{"formula": "Zr3GeO8", "sg": "C2/m", "xc": "PBEsol", "remark": "without LO-TO splitting", "top optical phonon [cm⁻¹]": 773}
{"formula": "hexagonal Rh₂Zr", "sg": "P6₃/mmc", "xc": "SevenNet-0 (machine-learned potential)", "remark": "without LO-TO splitting", "top optical phonon [cm⁻¹]": 161}
{"formula": "rhombohedral MgSe₂", "sg": "R-3m", "xc": "AM05", "remark": "without LO-TO splitting", "top optical phonon [cm⁻¹]": 276}
{"formula": "tetragonal Ca₂CuIn", "sg": "P4/mmm", "xc": "PBEsol", "remark": "without LO-TO splitting", "top optical phonon [cm⁻¹]": 181}